Simulation summary

Crystal & Symmetry & Case & Method & Remark & Result & lab value \\
\hline
TiN (110) surface & - & 10.5-Å-thick slab & PBEsol & - & work function 3.00 eV & TiN (Fm-3m): work function 4.7 eV \\
Sb2Se3 & Pnma & sheet, 1 layer & r2SCAN+D4 & - & electron affinity 4.29 eV & Sb2Se3 (Pnma): electron affinity 4.15 eV \\
B20 CoGe & P2_13, No. 198 & point defect V_Ge^{×}, 32 atoms per supercell & PBE & doubtful: the moment doesn't fit the electron count, so bands are partly filled on this k-mesh & net spin moment of the cell 4.8 μB; largest spin moment on one atom 0.590 μB & - \\
monoclinic ZnS & Cm, No. 8 & point defect V_Zn^{×} (site 1 of 5), 30 atoms per supercell & PBE+D3 & doubtful & net spin moment of the cell 0.142 μB; largest spin moment on one atom 0.051 μB & - \\
alpha-TiPd (001) surface & - & 9.8-Å-thick slab & r2SCAN & - & density of states within about 0.2 eV of the Fermi level 1.058 states/eV per atom & - \\
rhombohedral CsICl2 (11-20) surface & R-3m, No. 166 & 15.0-Å-thick slab & LDA & - & calculated band gap 2.01 eV & - \\
β-Si3N4 (0001) surface & P6_3/m, No. 176 & 5.8-Å-thick slab & RPBE & doubtful: it includes the strain energy of another functional's geometry & surface energy 2.54 J/m² & Si3N4 (phase not stated): mean surface energy 1.8 J/m² (clean powder) \\
monoclinic InGaAl2N4 (010) surface & Cm, No. 8 & 8.1-Å-thick slab & PBE & - & electron affinity 3.99 eV & - \\
tetragonal CuBiOTe & P4/nmm, No. 129 & - & PBE & - & volume 20.1 Å³ per atom & - \\
ordered MgI0.25Br1.75 & - & freestanding sheet & LDA & - & ionization potential 6.95 eV & - \\
WSSe & P-3m1 & sheet, 2 layers & LDA & - & mean electron mass 0.57 electron masses & - \\
trigonal ordered CdS0.5Te0.5 (11-20) surface & P3m1, No. 156 & 6.5-Å-thick slab & PBE+D3(BJ) & - & calculated smallest direct gap 1.937 eV & - \\